harmonic transition-state theory on optB88-vdW//rev-vdW-DF2 run on loss of one B atom from adsorbed BNB to the Ru(0001) surface, leaving BN* and B* (remark: the same calculation in rev-vdW-DF2 missed its lab check on barriers) finished: log₁₀ of the forward rate constant kf (s⁻¹) at 200 °C = -4.0, log₁₀ of the forward rate constant kf (s⁻¹) at 300 °C = -1.1, log₁₀ of the forward rate constant kf (s⁻¹) at 400 °C = 1.0, log10 of the reverse rate constant in s⁻¹ at 300 °C, per site at unit coverages = 4.7
PBEsol ΔSCF on r²SCAN geometries run on alpha-quartz SiO2, Sn_Si–Cu_i center, charge +1, atom: O with 1 Si at 1.65 Å, 1 Cu at 1.89 Å and 1 Sn at 1.99 Å, 1.9 Å from the defect (remark: such values missed their lab check) finished: O 1s core-level binding energy shift from the defect-free crystal = 1.18 eV
one-shot HSE06 on r²SCAN+rVV10 orbitals and geometries run on free-standing HfO2 slab (parent phase: polar orthorhombic Pca21, orientation: (010), cation layers: 8), polar axis c, in-plane lattice relaxed, with areas as cut, bare (remark: not checked against measurements; the k-mesh can miss a band edge) finished: two-surface average ionization energy (IE) = 8.22 eV, electron affinity E_vac − EC (avg. of both sides) = 2.74 eV, theoretical bandgap energy (counting any surface states) = 5.49 eV
LAK on r²SCAN geometries run on amorphous indium gallium zinc oxide with an atomic ratio of In:Ga:Zn = 5:1:3, O atom (bonded to 1 In and 3 Zn; to 2 In and 2 Zn without the defect; 3.39 Å from the defect) at interstitial H (charge -1; as a hydroxyl; nearest metals Zn at 2.4 Å, Zn at 2.5 Å, In at 2.5 Å, In at 2.9 Å and In at 3.3 Å) (remark: such values missed their lab check; a learned potential made the glass; it may ionize in a larger cell; metals trap two of the electrons, and in HSE06 such forms are almost never as stable as charge +1; includes a lasting rearrangement of the glass) finished: nuclear quadrupole coupling constant C_Q of ¹⁷O = -2.32 MHz
B2GP-PLYP-D3(BJ)//ωB97X-D3(BJ) run on gas-phase ion-pair formation e⁻ + ZrCl(NMe2) → ZrCl⁺ + NMe2⁻ + e⁻ (remark: not checked against measurements; a ground state's spin is unsure) finished: thermodynamic threshold (T = 0 K) = 10.18 eV
HSE06 (partly with r²SCAN force constants) + T-matrix and Boltzmann transport run on alpha-Al2O3 [R-3c], Si_Al center, charge -1, no free-carrier scattering, 1e20 defects/cm³ (remark: the same calculation in r2SCAN missed its lab check on dopants that give free carriers; the defect's scattering is probably a little low) finished: lattice thermal conductivity perpendicular to the c axis at 300 K = 27.0 W m-1 K-1, c-axis lattice thermal conductivity κL at 300 K = 27.2 W m-1 K-1
PBEsol run on polar orthorhombic (Pca21) Hf0.5Zr0.5O2 with Sc on 12.5% of the cation sites and compensating vacancies on 3.12% of the O sites, stress-free, one quasi-random Hf14Zr14Sc4O62 cell, single domain, axis 1 the long one and 3 along the polarization as counted from fluorite (remark: not checked against measurements; functionals disagree widely) finished: d33 = -0.3 pm/V, thin-film piezoelectric coefficient d33,f along c, substrate-clamped = -0.71 pm/V
r²SCAN+rVV10//rev-vdW-DF2 run on SiBr3N(CH3)2 adspecies on the Si termination of C54 TiSi2(111) (remark: the same calculation in rev-vdW-DF2 missed its lab check on binding energies) finished: harmonic ΔG_ads at 200 °C, 10 Pa = 0.70 eV, harmonic ΔG_ads at 300 °C, 10 Pa = 0.99 eV, harmonic ΔG_ads at 400 °C, 10 Pa = 1.27 eV
rev-vdW-DF2 run on Al(N(CH3)2)2Br adsorbed on the Al-terminated γ-TiAl(110) surface (remark: this method missed its lab check on binding energies) finished: harmonic ΔG_ads at 200 °C, 10 Pa = -1.27 eV, harmonic ΔG_ads at 300 °C, 10 Pa = -0.95 eV, harmonic ΔG_ads at 400 °C, 10 Pa = -0.64 eV
RPBE run on cubic RhAl [Pm-3m], Al on Rh's site paired with one Rh vacancy (remark: the same calculation in r2SCAN missed its lab check on diffusion in compounds) finished: effective E_f of the defect in stoichiometric material at 300 °C = 3.41 eV
RPBE//r²SCAN+rVV10 run on S adsorbed on clean Ni(100), coverage 8.3 nm⁻², reaction S(g) → S(surface), 0.96 nm² cell (remark: r2SCAN+rVV10 missed its lab check; its electronic state is in doubt) finished: ΔEr averaged over coverage from 0 to this value = -4.84 eV
ωB97M-V/C-PCM//B3LYP-D4 run on the aqueous cleavage of the Si-O bond of Si(OH)3-OTi(OH)3 (a cluster model of a silicate of Ti) by HF2⁻, 3 further explicit waters, etchant at 1 mol/L, an alternative to the lowest path found, associative path (remark: this method missed its lab check; the metal has fewer neighbors than in many solids, so may react far more easily than its film; the metal may hold too few waters; forms with a further bridge, which can be much lower, were left out) finished: Gibbs energy of activation at 25 °C taken as the largest increase from the reactants or any preceding minimum = 53.1 kJ/mol
HSE06 on r²SCAN geometries run on non-crystalline InGaZnO4 formed by cooling at 270 kelvin per picosecond, H atom (of a hydroxyl; nearest O at 0.987 and 1.83 Å; its O has Zn at 1.97 Å (which has 4 O), In at 2.29 Å (6 O), In at 2.50 Å (6 O)) at interstitial H (charge -1; as a hydroxyl; nearest metals Zn at 2.2 Å, Zn at 2.3 Å, In at 2.5 Å, In at 2.6 Å and In at 2.7 Å) (remark: such values missed their lab check, which had only other elements; a learned potential made the glass; metals trap two of the electrons, and in HSE06 such forms are almost never as stable as charge +1; includes a lasting rearrangement of the glass) finished: ²H NMR quadrupolar coupling parameter C_Q = 0.226 MHz, quadrupole asymmetry parameter η = 0.04
RPBE//rev-vdW-DF2 run on reaction Sc(Me-amd)2* → Sc(Me-amd)* + Me-amd* on Al/Sc-terminated Al3Sc(111), Me-amd: N,N'-dimethylacetamidinate (remark: this method puts whole depositions too far uphill) finished: reaction energy with each species adsorbed separately = 0.97 eV
r²SCAN-D4/SMD//B3LYP-D4 run on Si–N bond scission by aqueous HF/H3PO4 in the SiN_x model cluster Si(OH)3-N(SiH3)2, 3 further explicit waters, etchant at 1 mol/L, its parts already together, associative path (remark: this method missed its lab check) finished: G(reactant complex) − G(separated reactants) at 25 °C = 9.9 kJ/mol, relative Gibbs energy of TS1 (Si-F formation, 25 °C, separated reactants taken as zero) = 51.1 kJ/mol, free-energy difference at 25 °C (first intermediate, an adduct, minus separated reactants) = 29.5 kJ/mol, free energy at 25 °C of the second activated complex (2 hydrogen transfers) relative to the sum of the individual reactant free energies = 25.4 kJ/mol, G_rel of intermediate 2 (adduct, 25 °C, reference: reactants at infinite separation) = 20.1 kJ/mol, free energy of the third activated complex (H transfer) relative to the sum of the individual reactant free energies at 25 °C = 37.7 kJ/mol
PBEsol ΔSCF on r²SCAN+rVV10 geometries run on gaseous chloromethane (CH3Cl), C atom (bonded to 3 H and Cl), isolated molecule finished: C 1s XPS binding energy on the vacuum scale with single-line experimental calibration = 292.50 eV, C 1s XPS peak shift in binding energy, referenced to C with 4 bonded H neighbours in CH4 vapour = 1.66 eV